{"formula": "HfZrC2", "sg": "P4/mmm", "xc": "PET-MAD-S 1.6 (machine-learned potential)", "formation energy per atom [eV atom⁻¹]": -1.09}
{"formula": "InAl₅N₅Sb", "sg": "P3m1", "xc": "MACE-MPA-0 (machine-learned potential)", "formation energy per atom [eV atom⁻¹]": -0.88}